We ran LAK on hexagonal LaH3O3 (P63/m) (on the lattice of PrH3O3) and found that its calculated band gap is 4.30 eV.

We ran WC on ZrHf<sub>7</sub>Si<sub>8</sub> (#47) and found that its calculated band gap is 0.00 eV.